First-principles data

DFT (r2SCAN) gives the Pt-Ag-Au compound PtAgAu [C2/m] a platinum 5d density of states at the Fermi energy per eV per platinum atom of 0.57, a silver 4d density of states at the Fermi energy per eV per silver atom of 0.070 and a gold 5d density of states at the Fermi energy per eV per gold atom of 0.089. DFT (r2SCAN) gives thallium lead cadmium fluoride (Tl3PbCd2F9) [P-3m1] an electron effective mass in the ab plane of 1.4 mₑ and an electron effective mass along c of 0.87 mₑ.